Simulation summary

When HfN (Fm-3m) is measured, the work function is 3.7 eV. We ran PBEsol on the (0 0 1) surface plane of rock salt hafnium nitride (4.5 Å thick) and found that its workfunction is 2.9 eV.
We ran LDA on a sheet of VS2 (P-3m1) (2 layers) and found that its workfunction is 5.8 eV.
We ran PBE on the (11-20) surface plane of MoSi3C4 (P3m1, #156) (4.7 Å thick) and found that its workfunction is 4.8 eV.
We ran PBEsol on the (11-20) surface plane of TiAlN2 (P3m1, #156) (4.7 Å thick) and found that its workfunction is 3.2 eV.
We ran LDA on a sheet of HfTe2 (P-3m1) (3 layers) and found that its workfunction is 5.0 eV.
We ran r2SCAN on the (1 1 0) surface plane of La3PTe2 (I4/mmm, #139) (6.3 Å thick) and found that its workfunction is 2.9 eV.
We ran PBE on a (110) surface slab of CoFe (roughly 12 Å in thickness, outermost Fe sites occupied by Mn) and found that its workfunction is 4.6 eV.
We ran PBE on the (0 1 0) surface plane of Ta3Ti (Cmmm, #65) (4.7 Å thick) and found that its workfunction is 4.5 eV.